First-principles data

When MgCdSTe (space group R3m) is calculated with BEEF-vdW, the volume is 30 Å³/atom. We ran PBEsol on kesterite-type Cu2ZnGeTe4 ((001)-plane biaxial strain: -1%) and found that its volume is 26 Å³/atom. When Ba2MgS2I2 (space group I4/mmm) is calculated with MGGAC, the hole mass (harmonic mean over directions) is 0.898 m_e. When Y2La4Pd3Pt3 (space group I4/mmm) is calculated with r2SCAN, the density of states within about 0.4 eV of the Fermi level is 0.700 states/eV per atom. When ordered In0.2Ga0.8P (space group I-4) is calculated with PBEsol (remark: without LO-TO splitting), the highest zone-center phonon is 376 cm-1. When NiAs-type ScTe (space group P6_3/mmc) is calculated with WC, the density of states within about 0.2 eV of the Fermi level is 0.856 states/eV per atom. When TiVS4 (space group P2/m) (using the HfVS4 cell parameters) is calculated with HSE06+D3(BJ), the magnetic moment is 0.2 μB/atom. We ran LDA on NaIn2I3 (space group Immm) ((010)-plane biaxial strain: -3%) (remark: without LO-TO splitting) and found that its highest zone-center phonon is 172 cm-1. When LaCdGa2Al (space group I-4m2) is calculated with r2SCAN, the volume is 21 Å³/atom. When Si11C (space group P3m1) is calculated with r2SCAN+SOC, the formation energy is 0.2 eV/atom. When TiAg2Al3 (space group Pm) is calculated with r2SCAN, the volume is 16 Å³/atom. We ran TASK on Zr2Nb2Pd (space group I4/mmm) and found that its density of states within about 0.2 eV of the Fermi level is 0.815 states/eV per atom. When Rb4I3BrF4 (space group Amm2) (uniaxial [001] strain of +1.5%) is calculated with r2SCAN+D3(BJ)-ATM, the lowest optical phonon at the zone centre (negative if imaginary) is 24.88 cm⁻¹, the mean electronic relative permittivity is 2.837 and the long-wavelength refractive index (mean over directions) is 1.685. We ran GW (G0W0 from HSE06) on NaGaIn2Cl6 (space group R-3) and found that its theoretical smallest direct gap is 5.703 eV. We ran PET-OMat-S (machine-learned potential) on ScZn2Al (space group P4/mmm) and found that its bulk modulus is 79 GPa. When B2Al4AsSb5 (space group P3m1) (+2.25% [0001]/[1-100] shear strain) is calculated with M06-HF, the theoretical band gap is 4.8 eV. We ran DSH on YRhF6 (space group R-3) and found that its theoretical band gap is 8.6 eV. When Au2Cu2SnSb (space group I4mm) is calculated with HSE06, the volume is 19 Å³/atom. When Te2P2S (space group R-3m) is calculated with LDA, the formation energy is 0.0 eV/atom. When ZnSiN2 (space group I-42d) (at 10 gigapascals) is calculated with G0W0+BSE, the refractive index at 589 nm with excitons is 2.264. Experimentally, ZnSiN2 (Pna21) has a refractive index of 2.18 (film, at 676.4 nm, in the basal plane, TM guided mode, assumed to be n_y). We ran r2SCAN on K2MgH3F (space group Immm) and found that its formation energy is -1.1 eV/atom. When Sc2SnSiO7 (space group Cm) is calculated with PBEsol, the formation energy is -2.8 eV/atom. When Ag2CdPbSe2Te2 (space group Fmm2) is calculated with r2SCAN+rVV10, the volume is 31 Å³/atom. We ran PBEsol on Zn5Pb (space group R32) and found that its lowest optical phonon at the zone centre (negative if imaginary) is 22.67 cm⁻¹. We ran MACE-MPA-0 (machine-learned potential) on Sr6Bi3IBr2 (space group C2/m) ((001)-plane biaxial strain: +1.5%) and found that its volume is 41 Å³/atom. When NiAuIn (space group F-43m) is calculated with MS2, the formation energy is 0.0 eV/atom. When SO2Cl2 (space group Fdd2) (at 2 gigapascals) is calculated with HSE06+D3 (remark: doubtful: it relaxed to a cell whose proportions differ from the given one's by over 8%), the theoretical band gap is 5.9 eV. We ran PBEsol on ScZrNi4Ga2 (space group P-6m2) and found that its elastic constant C33 is 218.6 GPa, its elastic constant C44 is 52.54 GPa, its Poisson's ratio (Hill average) is 0.329, its longitudinal speed of sound in a polycrystal is 5.505 km/s, its transverse speed of sound in a polycrystal is 2.778 km/s and its elastic Debye temperature is 384.0 K. We ran TM on Sr2CuO4 (space group I4/mmm) and found that its density of states within about 0.2 eV of the Fermi level is 0.480 states/eV per atom. When ordered In0.2Ga0.8Sb (space group I-4m2) is calculated with PET-OMat-S+D3(BJ) (machine-learned potential), the elastic constant C44 is 34.51 GPa, the Poisson's ratio (Hill average) is 0.271, the Vickers hardness (empirical estimate) is 3.913 GPa, the longitudinal speed of sound in a polycrystal is 3.854 km/s, the transverse speed of sound in a polycrystal is 2.161 km/s and the elastic Debye temperature is 230.4 K. We ran r2SCAN on chalcopyrite CuAlS2 and found that its lattice constant a is 5.293 Å, its lattice constant c is 10.46 Å, its density is 3.503 g/cm³ and its mean distance to the nearest neighbour is 2.272 Å. Experiment gives it a = 5.323, c = 10.44 Å (chalcopyrite, 298 K) and a density of 3.47 g/cm³ (chalcopyrite). We ran SCAN+rVV10 on RbKMgH4 (space group I4mm) and found that its volume is 16 Å³/atom.